First-principles data

hybrid DFT (HSE06) gives orthorhombic Ag5 Cl2 P1 S4 (space group Amm2, No. 38) a calculated minimum direct energy gap of 2.91 eV.

hybrid DFT (HSE06) gives trigonal strontium manganese zinc arsenide SrMnZnAs2 (space group P3m1, No. 156) a calculated minimum direct energy gap of 1.30 eV.

hybrid DFT (HSE06) predicts that orthorhombic C1 N1 Na1 S1 (space group Pmn21, No. 31) has a calculated minimum direct energy gap of 5.48 eV.

hybrid DFT (HSE06) gives beta-SnF2 (space group P212121) a calculated minimum direct energy gap of 4.91 eV.

hybrid DFT (HSE06) gives CsI4 (space group P21/c) a calculated minimum direct energy gap of 2.51 eV.

hybrid DFT (HSE06) predicts that Ga3Po2Br5 (space group P1) has a calculated minimum direct energy gap of 2.27 eV.

HSE06+D3 predicts that trigonal thorium beryllium carbide ThBe2C2 (space group P-3m1, No. 164) has a calculated minimum direct energy gap of 0.71 eV, a calculated band gap with SOC of 0.49 eV, a ρ_calc of 7.94 g/cm^3 and a formation energy ΔE_cp relative to the most competing phases of 221 meV atom⁻¹.

hybrid DFT (HSE06) gives orthorhombic cesium oxide Cs2O2 (space group Immm, No. 71) a calculated minimum direct energy gap of 3.29 eV.

hybrid DFT (HSE06) predicts that Ca3N2H4 (space group R-3m) has a calculated minimum direct energy gap of 3.86 eV.

hybrid DFT (HSE06) gives CuBe2BS4 (space group Pmn21) a calculated minimum direct energy gap of 3.85 eV.

hybrid DFT (HSE06) predicts that monoclinic Fe1 Ge1 Se2 (space group Pc, No. 7) has a calculated minimum direct energy gap of 1.07 eV.

DFT (r2SCAN) predicts that rhombohedral rubidium mercury fluoride RbHgF3 (space group R-3c, No. 167) has a calculated minimum direct energy gap of 3.15 eV.

hybrid DFT (HSE06) gives K2CdGe2F12 (space group P-4) a calculated minimum direct energy gap of 7.65 eV.

hybrid DFT (HSE06) gives BaZn2V2O8 (space group P-3) a calculated minimum direct energy gap of 5.42 eV.

hybrid DFT (HSE06) predicts that tetragonal lithium aluminum oxide LiAlO2 (space group I41/amd, No. 141) has a calculated minimum direct energy gap of 8.37 eV and a ρ_calc of 3.54 g/cm^3. Measurements on it find a density of 3.51 g/cm³ (δ).

hybrid DFT (HSE06) predicts that monoclinic Br3 Ca2 In1 S2 (space group C2/m, No. 12) has a calculated minimum direct energy gap of 2.78 eV.

hybrid DFT (HSE06) predicts that rhombohedral Br1 I1 Mg1 (space group R3m, No. 160) has a calculated minimum direct energy gap of 4.22 eV.

DFT (r2SCAN) gives triclinic ordered Mg0.5Hg0.5S2C2N2 (space group P-1, No. 2) a calculated minimum direct energy gap of 2.50 eV.

hybrid DFT (HSE06) predicts that ZnBe4S5 (space group P21) has a calculated minimum direct energy gap of 4.92 eV, a ρ_calc of 2.84 g/cm^3 and a formation energy ΔE_cp relative to the most competing phases of 19 meV atom⁻¹.

DFT (r2SCAN) gives hexagonal Mo1 N4 Si2 (space group P63/mmc, No. 194) a calculated minimum direct energy gap of 2.23 eV.

BEEF-vdW predicts that Ba3InSb3 (space group C2/m) has a calculated minimum direct energy gap of 0.45 eV.

DFT (r2SCAN) gives rhombohedral Ca1 F1 H4 La1 (space group R3m, No. 160) a calculated minimum direct energy gap of 2.38 eV.

hybrid DFT (HSE06) gives elpasolite Cs2KScCl6 (space group Fm-3m) a calculated minimum direct energy gap of 5.70 eV.

hybrid DFT (HSE06) gives monoclinic F1 Mo1 O3 Rb1 (space group P21/m, No. 11) a calculated minimum direct energy gap of 4.77 eV.